DFT results

With r2SCAN, we obtain for interstitial O near the interface of amorphous HfO2 on amorphous SiO2 (1.0 Å into the amorphous HfO2 from interface 2, bonded to 2 Hf + 1 O at charge +2, bonded to 2 Hf + 1 Si at charge -2) (remark: one site in one model; the defect moves or rebonds away from this site; not converged with the cell's size; the same calculation in HSE06 missed its lab check) a defect level (0/-2) above EV of a-HfO2 of 1.40 eV.